Computed values

SrRh2As2 (I4/mmm), (116) surface by DFT-r2SCAN -> specific surface energy 0.75 J/m^2
Zn₄PS₂I (I-42m) by DFT-HSE06 -> calculated lowest direct bandgap 2.34 eV, calculated band gap with SOC 2.23 eV
NiCoAs₂ (Pmma) by DFT-r2SCAN -> ΔEf -0.23 eV atom⁻¹
Ag₃₂TlLi₇F₄₀ (P4) by DFT-r2SCAN -> cell volume per atom 13.2 Å3/atom
BeZn₃Te₄ (P-43m), interstitial H by the study of a defect (r2SCAN+rVV10, against HSE06's band edges) -> mid-gap defect formation energy in the most favourable chemical-potential limit 1.63 eV
SrCaNi2B2N2 (P21/m) by r2SCAN+rVV10 -> ΔEf -0.93 eV atom⁻¹
RbGaGe4Se10 (I-4) by derived from HSE06, and from the study of doping limits (r2SCAN+rVV10, against HSE06's band edges) -> energy span from the hole-doping limit to the electron-doping limit 0.93 eV
PbSr₃Se₄ (I4/mmm) by DFT-r2SCAN -> r2SCAN electronic dielectric constant 6.78
In₂Te₂Se (Imm2) by r2SCAN+rVV10 -> cell volume per atom 33.8 Å3/atom
SnP₂N₄ (Cmm2) by r2SCAN+rVV10 -> shear modulus μ 72 GPa, Young modulus 167 GPa
NaTi2N3 (Cmc21), (110) surface by DFT-r2SCAN -> ionisation energy 3.83 eV
RhYO₃ (Pnma), Sr on the Y site by the study of a defect (r2SCAN, against HSE06's band edges, with one trapped carrier's self-interaction removed) -> mid-gap defect formation energy in the most favourable chemical-potential limit 0.21 eV